Crystal  Symmetry  Method  Result
SrCa2Pd2  P4/mbm  r2SCAN  N_4d(EF) of Sr in states/(eV·Sr atom) 0.42; N_3d(EF) of Ca in states/(eV·Ca atom) 0.21; N_4d(EF) of Pd in states/(eV·Pd atom) 0.060
Sc4Co2RuSn  R-3m, rhombohedral  r2SCAN  shortest Sc–Ru distance 2.64 Å; shortest Sc–Co distance 2.74 Å; shortest Sc–Sn distance 2.93 Å